{"formula": "Zn2Ba2Ge", "sg": "C2/m", "xc": "r2SCAN", "net magnetic moment μ [μB per atom]": 0.0}
{"formula": "ReURbO6", "sg": "Imm2", "xc": "r2SCAN+U", "net magnetic moment μ [μB per atom]": 0.0}
{"formula": "NpGdSe4", "sg": "Imm2", "xc": "r2SCAN+rVV10", "net magnetic moment μ [μB per atom]": 0.0}
{"formula": "V5O10B2", "sg": "P21212", "xc": "r2SCAN+U", "net magnetic moment μ [μB per atom]": 0.0}
{"formula": "C12H24B2F8GdNa5O21", "sg": "R32", "xc": "r2SCAN+rVV10", "net magnetic moment μ [μB per atom]": 0.1}
{"formula": "C7H11ClCuN2O", "sg": "P-1", "xc": "r2SCAN+rVV10", "net magnetic moment μ [μB per atom]": 0.0}
{"formula": "SrAgCs2F6", "sg": "I4/mmm", "xc": "r2SCAN", "net magnetic moment μ [μB per atom]": 0.0}
{"formula": "RuNaFr2F6", "sg": "Fm-3m", "xc": "r2SCAN", "net magnetic moment μ [μB per atom]": 0.1}
{"formula": "Ga2CuSc8", "sg": "C2/m", "xc": "r2SCAN", "net magnetic moment μ [μB per atom]": 0.0}
{"formula": "ScMnFeB2", "sg": "I-4m2", "xc": "r2SCAN", "net magnetic moment μ [μB per atom]": 0.0}
{"formula": "CoMnSc", "sg": "Imma", "xc": "r2SCAN", "net magnetic moment μ [μB per atom]": 1.2}
{"formula": "PuTl2SbSe4", "sg": "P2/m", "xc": "r2SCAN+rVV10", "net magnetic moment μ [μB per atom]": 0.0}
{"formula": "EuLi2GeSe3S", "sg": "Cm", "xc": "r2SCAN", "net magnetic moment μ [μB per atom]": 0.0}
{"formula": "InMnNaF6", "sg": "P42nm", "xc": "r2SCAN+U", "net magnetic moment μ [μB per atom]": 0.0}
{"formula": "Pd2Co", "sg": "I4/mmm", "xc": "r2SCAN", "net magnetic moment μ [μB per atom]": 0.9}
{"formula": "Al4Ni15Si", "sg": "P4/mmm", "xc": "r2SCAN", "net magnetic moment μ [μB per atom]": 0.2}